amorphous In-Ga oxide (In:Ga = 3:1), In atom (with a share of the trapped electrons; neighbours O at 2.08, 2.11, 2.29 and 2.32 Å; nearest metal In at 2.84 Å; 2.73 Å from the defect) at interstitial H (charge -1; as a hydroxyl; nearest metals In at 2.6 Å, In at 2.6 Å, In at 2.7 Å, Ga at 2.8 Å and Ga at 2.9 Å) / LAK on r²SCAN geometries (remark: such values missed their lab check, which had only other elements; a learned potential made the glass; it may ionize in a larger cell; metals trap two of the electrons, and in HSE06 such forms are almost never as stable as charge +1) / ¹¹⁵In nuclear quadrupole coupling constant (C_Q) 286 MHz / asymmetry parameter of the nuclear quadrupole interaction 0.61
amorphous In-Ga-Zn oxide (In:Ga:Zn = 4:2:3), O atom (bonded to 2 In and 1 Zn at 1.92 to 2.16 Å), defect-free, quenched sample 6 / r2SCAN (remark: such values missed their lab check; a learned potential made the glass) / ¹⁷O NMR quadrupolar coupling parameter C_Q 5.04 MHz / asymmetry parameter of the nuclear quadrupole interaction 0.17
interstitial H near the interface of SiO2 on Si(001) under 1.5% biaxial tension, interface 1, 8.2 Å deep in Si, 2 bonded Si neighbours when charged +1, 1 when charged -1 / HSE06 (remark: one site in one model; a metastable level; this method missed its lab check) / (+1/0) charge transition level above the Si VBM 0.71 eV / EC − Et (+1/0, Si) 0.17 eV / E(+1/0) − EV, with EV of amorphous SiO2 4.21 eV / EC − Et (+1/0, a-SiO2) 3.27 eV / (0/-1) charge transition level above the Si VBM 0.67 eV / EC − Et (0/-1, Si) 0.21 eV
quartz (silica) [P3221, No. 154], Sn_Si-v_O associate, total spin moment of 1 μB in the -1 charge state and 0 μB in the -2 charge state / HSE06 (remark: the same atoms are lower as another defect; such values missed their lab check) / relaxation energy in charge state -1, from the equilibrium geometry of charge state -2 1.29 eV / electron–phonon coupling strength (Huang–Rhys factor) in charge state -1, from the geometry of charge state -2 47 / effective vibrational energy ħΩ of the charge -1 state along the -1/-2 configuration coordinate 22 meV / relaxation energy in charge state -2, from the equilibrium geometry of charge state -1 1.33 eV / electron–phonon coupling strength (Huang–Rhys factor) in charge state -2, from the geometry of charge state -1 45 / effective vibrational energy ħΩ of the charge -2 state along the -1/-2 configuration coordinate 24 meV
single N-for-O substitution in a low-density model of amorphous InGaZnO4 at 4.75 g/cm³, at an O site with original In–O bond lengths of 2.11, 2.14 and 2.26 Å, EF at the CBM, referenced to ½N2 and ½O2 / HSE06 (remark: a learned potential made the glass; not checked against measurements, and a related check on crystals missed; one site in one model) / E_form, charge state +1 5.56 eV / E_form, charge state -1 3.85 eV
CH3C(C)CHC(C)CH2 on Ru(10-15) / rev-vdW-DF2 / Bader net charge Q_ads -1.24 e / change in work function due to adsorption of one adsorbate per 1.35 nm² -0.51 eV / ω_max of the adsorbate (harmonic) 3061 cm^-1
SiH(OSiH3) + H⁻ channel of DEA to gaseous SiH2(OSiH3) / PBE0-D3(BJ)//ωB97X-D3(BJ) (remark: not checked against measurements) / thermodynamic energy threshold E_thr at 0 K 1.93 eV
a free-standing (100) film of 6 cation layers cut from antipolar orthorhombic (Pbca) HfO2, indexed on a 10.0 × 5.2 × 5.0 Å cell, with 1 × (O replaced by 2 Cl) on each face per 26 Å² cell / r²SCAN+rVV10 (remark: the same calculation in HSE06 missed its lab check; the k-mesh can miss a band edge) / average bulk-referenced IP of the two surfaces 9.04 eV
wurtzite ZnO with uncompensated vacancies on 4.17% of the O sites, stress-free, Zn48O46 cell, single domain / HSE06 (remark: not checked against measurements) / elastic stiffness coefficient c11 (Voigt notation) 200 GPa / elastic stiffness coefficient c12 (Voigt notation) 108 GPa / elastic stiffness coefficient c13 (Voigt notation) 91 GPa / elastic stiffness coefficient c33 (Voigt notation) 199 GPa / elastic stiffness coefficient c44 (Voigt notation) 43 GPa
monoclinic zirconia, Re_Zr defect, N↑ − N↓ equivalent to 2 μB at q = -1 and 1 μB at q = -2, higher-lying local minimum at q = -1 / DD-r²SCAN (remark: one charge is never the lowest (negative U); the spin is unsure; such barriers missed their lab check, and real ones can be far lower) / classical electron capture barrier at charge -1 from the configuration coordinate diagram 0.01 eV / electron capture barrier from Marcus theory (initial charge state -1) 0.02 eV
amorphous In-Ga-Zn-O (In:Ga:Zn = 2:1:2), O atom (neighbours Ga at 1.84 Å (which has 5 O), Zn at 1.91 Å (4 O), In at 2.13 Å (5 O); 2.62 Å from the defect) at interstitial H (charge -1; as H on metal; nearest metals Zn at 1.8 Å, In at 1.9 Å, Zn at 2.4 Å, In at 3.3 Å and Zn at 3.4 Å) / r²SCAN ΔSCF (remark: not checked against measurements; a learned potential made the glass; usually not the lowest form at this charge; without the cell's charged background, about 0.2 eV higher per unit of positive charge) / EB(O 1s) − ⟨EB(O 1s, defect-free film)⟩ -0.70 eV
gas-phase reaction e + NbCl5(NH3) → NH3⁺ + NbCl5 + 2e / PBE0-D3(BJ)//ωB97X-D3(BJ) (remark: not checked against measurements) / thermodynamic energy threshold E_thr at 0 K 11.09 eV
bare W(110), acetone adsorbed, 1.13 nm² cell, gas at 10 Pa / transition-state theory on r²SCAN+rVV10 (remark: the adsorbed molecule has a nearly broken bond) / log10 θeq of the intact molecule at 250 °C, neglecting reactions 0.0
tetragonal (P42/nmc) HfO2 with N on 3.12% of the anion sites and compensating vacancies on 1.56% of the O sites, stress-free, Hf32O61N2 cell / HSE06 (remark: not checked against measurements; the tetragonal cell is distorted, and is tetragonal only on average) / theoretical bandgap energy (counting any defect levels) 5.36 eV
2H-molybdenum disulfide, Y_Mo defect, under the most favourable growth conditions for the dopant, Δμ_Y = -5.95 eV and Δμ_Mo = -2.81 eV relative to the elemental phases / r²SCAN+rVV10 with HSE06 band edges (remark: not checked against measurements) / formation energy at the VBM for charge state 0 3.98 eV / formation energy at the VBM for charge state -1 4.15 eV / formation energy at the VBM for charge state -2 5.07 eV / formation energy at the VBM for charge state -3 6.50 eV / formation energy for EF in the middle of the band gap 3.41 eV
gas-phase reaction WOF4 + HCl → WOClF3 + HF / transition-state theory with Eckart tunneling on r²SCAN-D4//ωB97X-D3(BJ) (remark: the same calculation in ωB97M-V missed its lab check on rates) / log₁₀ of the rate coefficient in cm³ molecule⁻¹ s⁻¹ at 100 °C in the high-pressure limit -18.9 / log₁₀ of the rate coefficient in cm³ molecule⁻¹ s⁻¹ at 200 °C in the high-pressure limit -17.7 / log₁₀ of the rate coefficient in cm³ molecule⁻¹ s⁻¹ at 300 °C in the high-pressure limit -16.8 / log₁₀ of the rate coefficient in cm³ molecule⁻¹ s⁻¹ at 400 °C in the high-pressure limit -16.2